{"formula": "(Ga, Nb) co-doped SrTiO3 perovskite (1 Ga and 1 Nb on Ti sites per 8 f.u.)", "case": "lowest-energy configuration found, zero stress, space group P1, pseudocubic axes a ≤ b ≤ c, single-domain response at 0 K and constant strain", "xc": "r2SCAN+rVV10 with PBEsol's Born charges and ε∞", "remark": "this method missed its lab check; a very soft mode makes the permittivity uncertain along one axis; functionals disagree over twofold along one direction; the cell is polar, so this may be a frozen ferroelectric's response; omits the quantum motion that keeps real SrTiO3 non-polar", "mean static dielectric constant ε0": 421, "total (electronic + ionic) dielectric constant along a": 118, "static dielectric constant along b": 120, "εc(0)": 1020}
{"formula": "cerium-doped HfO2 in the polar Pca2_1 phase, Ce on 6.25% of cation sites", "case": "film orientation (111), 0% biaxial strain, Hf30Ce2O64 simulation cell, one quasi-random structure", "xc": "PBEsol", "remark": "not checked against measurements", "average clamped static dielectric constant": 23.6, "static relative permittivity εr along the film normal at constant strain": 23.7, "direction-averaged optical permittivity": 5.32, "static dielectric constant for E ∥ a (long axis), clamped cell": 21.0, "ε22(0), electronic plus ionic, at fixed strain": 26.0, "static dielectric tensor component ε33 at fixed strain, with 3 along the polar axis c": 24.0}
{"formula": "Hf-substituted perovskite SrTiO3 (1 Hf on Ti sites per 4 formula units)", "case": "(111) film clamped to the lattice of SrRuO3, space group P1, pseudocubic axes a ≤ b ≤ c, single domain at 0 K and fixed strain", "xc": "LDA", "remark": "the same calculation in r2SCAN+rVV10 missed its lab check; functionals disagree over twofold along one direction; for one orientation of the dopants; the cell is polar, so this may be a frozen ferroelectric's response; omits the quantum motion that keeps real SrTiO3 non-polar", "mean static dielectric constant ε0": 185, "static dielectric constant εs normal to the film plane": 213, "total (electronic + ionic) dielectric constant along a": 286, "static dielectric constant along b": 200, "εc(0)": 69.8}
{"formula": "monoclinic Hf0.5Zr0.5O2 (P21/c) alloyed with Gd and Ta at 6.25% and 6.25% of the metal sites, respectively", "case": "fully relaxed, single Hf14Zr14Gd2Ta2O64 SQS", "xc": "PBEsol", "average clamped static dielectric constant": 20.1, "smallest principal value of εr^S (static)": 16.3, "middle principal static relative permittivity at fixed strain": 21.0, "highest principal static relative permittivity at constant strain": 23.0}
{"formula": "polar orthorhombic (Pca21) Hf0.5Zr0.5O2 with La on 6.25% of the cation sites, Ga on 6.25% of the cation sites and compensating vacancies on 3.12% of the O sites", "case": "stress-free, one quasi-random Hf14Zr14La2Ga2O62 cell", "xc": "r2SCAN+rVV10", "average clamped static dielectric constant": 23.1, "static dielectric constant for E ∥ a (long axis), clamped cell": 21.2, "ε22(0), electronic plus ionic, at fixed strain": 23.0, "static dielectric tensor component ε33 at fixed strain, with 3 along the polar axis c": 25.1}
{"formula": "polar orthorhombic HfO2 (space group 29) with cation-site Sr at 3.12% and compensating O vacancies on 1.56% of the O sublattice", "case": "film orientation (001), 0% biaxial strain, Hf31SrO63 simulation cell, one quasi-random structure", "xc": "PBEsol", "remark": "not checked against measurements", "average clamped static dielectric constant": 22.4, "static relative permittivity εr along the film normal at constant strain": 22.9, "direction-averaged optical permittivity": 5.08, "static dielectric constant for E ∥ a (long axis), clamped cell": 20.2, "ε22(0), electronic plus ionic, at fixed strain": 24.1, "static dielectric tensor component ε33 at fixed strain, with 3 along the polar axis c": 22.9}
{"formula": "Ga-doped monoclinic ZrO2 (P21/c) with Ga on 6.25% of cation sites and charge-compensating vacancies on 1.56% of O sites", "case": "on a (001) polar-phase template at +2% epitaxial strain, in its own energetically favored orientation, one Zr30Ga2O63 quasirandom configuration", "xc": "PBEsol", "remark": "not checked against measurements", "average clamped static dielectric constant": 20.3, "static out-of-plane κ at fixed strain, long and twofold axes in the film plane": 22.7, "direction-averaged optical permittivity": 5.21, "smallest principal value of εr^S (static)": 17.3, "middle principal static relative permittivity at fixed strain": 20.6, "highest principal static relative permittivity at constant strain": 22.8}
{"formula": "tetragonal (P42/nmc) HfO2 with Al on 6.25% of the cation sites and compensating vacancies on 1.56% of the O sites", "case": "clamped to the polar phase's (001) plane at +2% biaxial strain, in its own lowest orientation, one quasi-random Hf30Al2O63 cell", "xc": "r2SCAN", "remark": "the same calculation in r2SCAN+rVV10 missed its lab check; the tetragonal cell is distorted, and is tetragonal only on average", "average clamped static dielectric constant": 33.2, "static permittivity normal to the film at fixed strain, with its fourfold axis in the film's plane": 37.3, "smallest principal value of εr^S (static)": 19.2, "middle principal static relative permittivity at fixed strain": 36.7, "highest principal static relative permittivity at constant strain": 43.6}